Calculated properties

When the reaction of NbO(OH)2–ONbO(OH)2 (model compound for Nb2O5) with HF and the H3O⁺ ion that cleaves the Nb–O linkage in water (3 extra explicit H2O, [preassociated etchant] = 1 M, via initial coordination of the entering group to the metal) is calculated with PBE0-D3(BJ)/SMD//B3LYP-D4 (remark: this method missed its lab check; includes the metal's uptake of water; the metal may hold too few waters; forms with a further bridge, which can be much lower, were left out), the free energy of the pre-reaction complex with respect to the isolated reactants at 25 °C is -14.2 kJ/mol, the first transition-state free energy with respect to infinitely separated reactants (niobium–fluorine bond formation and hydrogen transfer, 25 °C) is 14.4 kJ/mol, the G(intermediate) − G(separated reactants) at 25 °C (bond intact, new non-aqua ligand on the metal) is -38.9 kJ/mol, the free energy of the second transition state (Nb–O bond breaking) relative to the isolated reactants at 25 °C is -13.5 kJ/mol and the Gibbs energy ΔG of the post-reactive complex relative to the reactants at infinite separation (25 °C) is -34.7 kJ/mol.